Within DFT-PBEsol, Mn2Te4Zn (space group Fd-3m) (+0.8% equibiaxial strain in (110)) is found to have a DOS near E_F (about ±0.4 eV) of 0.441 states/eV per atom, a spin polarization near the Fermi level of 53.81 % and a highest spin magnetic moment among all atomic sites of 3.748 Bohr magnetons.